PET-MAD-S 1.6+D3(BJ) (machine-learned potential) gives tetragonal Ga3AgAs2Se2 (P-4m2, No. 115) (+2.4% biaxial strain in (110), no Poisson relaxation) an elastic strain energy of 10.85 meV/atom and an average in-plane stress (σ_xx + σ_yy)/2 (tensile > 0) of 2.924 GPa.

EAM (force field) predicts that C16 NiZr2 (under uniaxial strain of +2.25% in the [110] direction, other dimensions fixed) has an elastic strain energy of 5.135 meV/atom and a uniaxial normal stress (compression negative) of 3.973 GPa.

PET-OMat-S (machine-learned potential) gives rhombohedral ordered Cd0.6Zn0.4Te (R3m, No. 160) ([11-20] axis strained uniaxially by -1.5%) an elastic strain energy of 1.009 meV/atom and a uniaxial normal stress (compression negative) of -0.644 GPa.

r2SCAN predicts that RbK2NaBr4 (P2/m) (+3% biaxial strain in the (001) plane, other dimensions held) has an elastic strain energy of 6.590 meV/atom and an average in-plane stress (σ_xx + σ_yy)/2 (tensile > 0) of 0.935 GPa.

PBEsol predicts that tetragonal Bi2MgO6 (P42/mnm, No. 136) (+0.5% isotropic strain within the (001) plane) has an elastic strain energy of 0.406 meV/atom and an average in-plane stress (σ_xx + σ_yy)/2 (tensile > 0) of 1.006 GPa.

PET-MAD-S 1.6 (machine-learned potential) predicts that InGa3P2Sb2 (P-4m2) (-3% biaxial strain in the (001) plane, other dimensions held) has an elastic strain energy of 20.36 meV/atom and an average in-plane stress (σ_xx + σ_yy)/2 (tensile > 0) of -4.505 GPa.

PBEsol gives rhombohedral GeTe (+1% isotropic strain within the (0001) plane) an elastic strain energy of 1.610 meV/atom and an average in-plane stress (σ_xx + σ_yy)/2 (tensile > 0) of 0.976 GPa.

SevenNet-0 (machine-learned potential) gives Ba2N2H (C2/c) (-2% biaxial strain in the (001) plane) an elastic strain energy of 3.344 meV/atom and an average in-plane stress (σ_xx + σ_yy)/2 (tensile > 0) of -1.233 GPa.

rigid-ion Morse (force field) gives rutile GeO2 ([001] axis strained uniaxially by -1%) an elastic strain energy of 1.405 meV/atom and a uniaxial normal stress (compression negative) of -4.828 GPa.

LDA predicts that tetragonal HgTe (P42/mnm, No. 136) (+1.5% isotropic strain within the (001) plane) has an elastic strain energy of 2.262 meV/atom and an average in-plane stress (σ_xx + σ_yy)/2 (tensile > 0) of 0.739 GPa.

r2SCAN+SOC predicts that monoclinic wolframite NbScO4 ([001] axis strained uniaxially by -1%) has an elastic strain energy of 0.794 meV/atom and a uniaxial normal stress (compression negative) of -2.174 GPa.

WC gives zinc-blende SiGe (F-43m) (+0.5% biaxial strain in the (111) plane) an elastic strain energy of 0.652 meV/atom and an average in-plane stress (σ_xx + σ_yy)/2 (tensile > 0) of 0.956 GPa.